1. InP3 in R-3m, neutral P interstitial, 32-atom cell, In-rich: PET-OMat-S (machine-learned potential) formation energy E_f 2.3 eV
2. BiSbSe3, neutral Se-site vacancy (next to 2 Bi and 1 Sb) in a sheet, 20-atom cell, μi = μi(pure element): MACE-MPA-0+D3(BJ) (machine-learned potential) formation energy E_f 1.6 eV
3. Sc2AlN3 in I4/mmm, neutral Sc-site vacancy, 30-atom cell, μi = μi(pure element): DFT (LDA) (remark: doubtful: it includes the strain energy of another functional's geometry) formation energy E_f 9.5 eV
4. RuCoPd2Si8 in P2/m, neutral Si-on-Pd antisite defect (site 1 of 2), 24-atom cell, μi = μi(pure element): DFT (r2SCAN) (remark: doubtful: it includes the strain energy of another functional's geometry) formation energy E_f 2.1 eV
5. willemite-II Si3N4, neutral Si-site vacancy, 28-site supercell, μ_Si at the Si-rich limit: MACE-MPA-0+D3(BJ) (machine-learned potential) formation energy E_f 11.4 eV
6. MgGeNSb in P3m1, neutral Ge vacancy, 36-atom cell, from the pure elements: DFT-PBEsol formation energy E_f 1.7 eV
7. CuIn5O8 in F-43m, neutral O-site vacancy (next to 4 In), 28-atom cell, μi = μi(pure element): DFT-PBE formation energy E_f 3.6 eV
8. In2AsP in P-4m2, neutral In-on-P antisite defect, 32-atom cell, μi = μi(pure element): DFT (r2SCAN) (remark: doubtful: it includes the strain energy of another functional's geometry) formation energy E_f 2.6 eV
9. VTaNbC3 in P3m1, neutral vanadium-site vacancy, 24-atom cell, μi = μi(pure element): PET-OMat-S (machine-learned potential) formation energy E_f 4.2 eV
10. Hf2ZrSe6 in P-3m1, neutral Hf-on-Zr antisite defect, 36-atom cell, μi = μi(pure element): DFT (LDA) (remark: doubtful: it includes the strain energy of another functional's geometry) formation energy E_f 0.1 eV
11. Ga4AlAs5 in Cm, neutral As interstitial, 30-atom cell, from the pure elements: PBE+D3 (remark: doubtful: it includes the strain energy of another functional's geometry) formation energy E_f 2.9 eV
12. LiMnAs in P4/nmm, neutral interstitial C, 24-atom cell, μi = μi(pure element): RPBE (remark: doubtful: it includes the strain energy of another functional's geometry) formation energy E_f 2.2 eV
13. Cd2ZnS3 in Imm2, neutral Zn-site vacancy, 30-atom cell, μi = μi(pure element): vdW-DF-cx (remark: doubtful: it includes the strain energy of another functional's geometry) formation energy E_f 4.1 eV
14. MnPtFe6 in P4/mmm, neutral Fe-on-Mn antisite defect, 32-atom cell, μi = μi(pure element): SevenNet-l3i5 (machine-learned potential) (remark: doubtful: it relaxed to a cell whose proportions differ from the given one's by over 8%) formation energy E_f 0.3 eV
15. sinoite (Si2N2O), neutral Si-site vacancy, 30-atom cell, μi = μi(pure element): DFT-PBEsol (remark: doubtful: it includes the strain energy of another functional's geometry) formation energy E_f 13.1 eV
16. Sb4Se3Te3 in P-1, neutral Te-on-Sb antisite defect (next to 4 Se and 2 Te), 30-atom cell, μi = μi(pure element): DFT-PBEsol formation energy E_f 0.9 eV